DFT results

Task: estimate the RPBE ΔSCF on r2SCAN+rVV10 geometries result for a surface Mo atom (bonded to 10 Mo, and to N and C of the adsorbate; level with the adsorbate-free surface's top heavy atom; one of 2 alike) beside intact adsorbed 1,3-dimethylimidazol-2-ylidene on bare Mo(110) slab (coverage 0.89 per nm²) (remark: its lab check passed, but had no case like this).
Answer: Mo 3d5/2 core-level binding energy relative to E$_F$ (calibrated against one experimental peak) 227.95 eV and Mo 3d5/2 binding energy shift relative to the substrate peak 0.06 eV